At the PBEsol level, Cu6Al5 (space group C2/c) (+3% biaxial strain in the (001) plane, other dimensions held) shows an average DOS within approximately ±0.4 eV of the Fermi level of 0.351 states/eV per atom and a ⟨σ∥⟩ (tension positive) of 6.544 GPa.